First-principles data

crystal & symmetry & system & theory & remark & result \\
\hline
Au2 Pd1 Sn2 & No. 15 & Sn_Pd (q = 0), 30 atoms/cell & DFT-r2SCAN & - & mean outward NN displacement Δr around the defect 0.158 Å; maximum host-atom displacement 0.402 Å \\
Pt3 S1 Se4 Te1 & No. 156 & V_S (q = 0), 36 atoms/cell & r2SCAN+D3(BJ) & - & mean outward NN displacement Δr around the defect 0.160 Å; maximum host-atom displacement 0.330 Å \\
Ba1 Bi1 Ca1 Cu1 O5 & No. 99 & Ca_Ba (q = 0), 36 atoms/cell & DFT-r2SCAN & - & mean outward NN displacement Δr around the defect -0.083 Å; maximum host-atom displacement 0.147 Å \\
Al1 C1 Cr1 Ta1 & No. 187 & V_Cr (q = 0), 32 atoms/cell & DFT-PBEsol & - & mean outward NN displacement Δr around the defect -0.012 Å; maximum host-atom displacement 0.074 Å \\
SrIrCoO6 & P312 & neutral O vacancy, 27-atom cell & DFT-r2SCAN & - & mean outward NN displacement Δr around the defect 0.043 Å; maximum host-atom displacement 0.280 Å \\
Th3N4 & R-3m & neutral Th vacancy (4-fold site), 28-atom cell & DFT-r2SCAN & - & mean outward NN displacement Δr around the defect 0.273 Å; maximum host-atom displacement 0.806 Å \\
In3P2As & Pmm2 & neutral In-on-As antisite, 24-atom cell & DFT-r2SCAN & - & mean outward NN displacement Δr around the defect 0.116 Å; maximum host-atom displacement 0.140 Å \\
ordered Sc1.5Al1.5NO3 & No. 12 & V_N (q = 0), 28 atoms/cell & DFT-HSE06 & - & mean outward NN displacement Δr around the defect -0.014 Å; maximum host-atom displacement 0.122 Å \\
Au3 La2 Rh1 Zn4 & No. 115 & V_Au (q = 0) (4-fold site), 30 atoms/cell & DFT-r2SCAN & - & mean outward NN displacement Δr around the defect -0.364 Å; maximum host-atom displacement 0.399 Å \\
N2 Pb1 S2 & No. 19 & V_Pb (q = 0), 40 atoms/cell & r2SCAN+rVV10 & - & mean outward NN displacement Δr around the defect 0.280 Å; maximum host-atom displacement 0.608 Å \\
Co1 Cu1 In2 & No. 123 & V_Co (q = 0), 32 atoms/cell & DFT-r2SCAN & - & mean outward NN displacement Δr around the defect -0.050 Å; maximum host-atom displacement 0.114 Å \\
Ca1 Cu2 Sr2 & No. 127 & V_Cu (q = 0), 30 atoms/cell & DFT-r2SCAN & - & mean outward NN displacement Δr around the defect 0.258 Å; maximum host-atom displacement 0.258 Å \\
As8 Sc3 Y5 & No. 166 & V_As (q = 0) (next to 3 Sc and 3 Y), 32 atoms/cell & DFT-r2SCAN & - & mean outward NN displacement Δr around the defect 0.069 Å; maximum host-atom displacement 0.095 Å \\
Al4 Ni1 Pt3 & No. 123 & V_Pt (q = 0) (8-fold site), 32 atoms/cell & DFT-r2SCAN & - & mean outward NN displacement Δr around the defect -0.081 Å; maximum host-atom displacement 0.141 Å \\
Ni1 Si1 Ti1 & No. 189 & V_Ni (q = 0), 27 atoms/cell & DFT-r2SCAN & - & mean outward NN displacement Δr around the defect -0.009 Å; maximum host-atom displacement 0.082 Å \\
Cd4 Se5 Te1 Zn2 & No. 8 & V_Zn (q = 0) (next to 2 Se and 2 Te), 36 atoms/cell & DFT-r2SCAN & - & mean outward NN displacement Δr around the defect -0.122 Å; maximum host-atom displacement 0.154 Å \\
La1 N2 & No. 139 & V_N (q = 0), 24 atoms/cell & DFT-r2SCAN & - & mean outward NN displacement Δr around the defect -0.627 Å; maximum host-atom displacement 0.627 Å \\
ordered TiV4Ge0.5Si2.5 & No. 1 & Ti_V (q = 0) (site 4 of 4), 32 atoms/cell & DFT-r2SCAN & - & mean outward NN displacement Δr around the defect 0.021 Å; maximum host-atom displacement 0.072 Å \\
Ga1 La2 Ni4 Si3 & No. 115 & Ga_Ni (q = 0) (site 2 of 3), 30 atoms/cell & DFT-r2SCAN & - & mean outward NN displacement Δr around the defect 0.130 Å; maximum host-atom displacement 0.138 Å \\
Bi1 Ge2 Sb3 Te8 & No. 8 & V_Te (q = 0) (site 7 of 8), 42 atoms/cell & r2SCAN+rVV10 & - & mean outward NN displacement Δr around the defect -0.179 Å; maximum host-atom displacement 0.712 Å \\
Cu1 Mg1 Pt1 Sc1 & No. 216 & Pt_Mg (q = 0), 32 atoms/cell & DFT-r2SCAN & - & mean outward NN displacement Δr around the defect 0.038 Å; maximum host-atom displacement 0.097 Å \\
V2MoCr & Fm-3m & neutral V vacancy, 32-atom cell & DFT-r2SCAN & - & mean outward NN displacement Δr around the defect -0.078 Å; maximum host-atom displacement 0.134 Å \\
SnSi6C2Ge5 & P1 & neutral Si vacancy (site 2 of 6), 28-atom cell & DFT-r2SCAN & doubtful: a label or description may not fit the structure that was computed & mean outward NN displacement Δr around the defect 0.064 Å \\
Ga5 Rh2 & No. 2 & V_Rh (q = 0), 28 atoms/cell & DFT-r2SCAN & - & mean outward NN displacement Δr around the defect -0.026 Å; maximum host-atom displacement 0.261 Å \\